Simulation summary

crystal  symmetry  system  method  remark  enthalpy of formation [eV/atom]
Sb₄S₃Te₃  C2/m, #12  -  DFT-PBE  -  -0.14
Al₂NiRh  P4/mmm, #123  -  PET-OMat-S (machine-learned potential)  -  -0.85
Ga₄In₂PSb₃As₂  Pm, #6  -  DFT (LDA)  -  -0.17
GaAlNP  R3m  -  PET-MAD-S 1.6 (machine-learned potential)  -  -0.51
Ag2As2S3TeSe2  Cm  -  DFT-r2SCAN  doubtful: it includes the strain energy of another functional's geometry  0.00
RuCu2Al6  P-3m1  -  RPBE  doubtful: it includes the strain energy of another functional's geometry  -0.22
PbSrBa₂F₄Cl₂I₂  Pm, #6  -  WC  doubtful: it includes the strain energy of another functional's geometry  -2.76
AlGaTe₂  P3m1, #156  free-standing 2D crystal, 1 layer  PBE+D3  -  -0.31
PbBi  Fm-3m  -  DFT (LDA)  doubtful: it includes the strain energy of another functional's geometry  0.08
Ni₃Pd₂Pt₃Si₄  Pm, #6  -  DFT-PBE  -  -0.60
Cu₆Ni  C2/m, #12  -  DFT-PBEsol  -  0.00
Ge₃SSeTe  P3m1, #156  -  rev-vdW-DF2  -  -0.22
Ca₄OF₆  P4₂/nmc, #137  -  DFT (LDA)  -  -3.99
AlIn₄P₃Sb₂  R3m, #160  -  DFT-PBE  doubtful: it includes the strain energy of another functional's geometry  -0.17
Ga₅InN₆  P31m, #157  -  DFT-PBE  doubtful: it includes the strain energy of another functional's geometry  -0.27
MnFe  Pm-3m  -  DFT (LDA)  doubtful: it includes the strain energy of another functional's geometry  0.11